Simulation summary

La6Au2S (P21/c) by DFT-r2SCAN -> mean Bader basin volume (La) 31.4 Å³, mean Bader basin volume (Au) 38.7 Å³, mean Bader basin volume (S) 26.4 Å³
Mg5Sn6 (Immm) by DFT-r2SCAN -> width of hyperbolic range 0.00 eV, mean interband ε2 from 800 to 2500 nm 42
Na6WO6 (R-3) by DFT-r2SCAN -> mean Bader charge (Na) 0.86 e, mean Bader charge (W) 3.10 e, mean Bader charge (O) -1.38 e
CaLaY2S4 (P2/m) by DFT-r2SCAN -> computed band gap 0.00 eV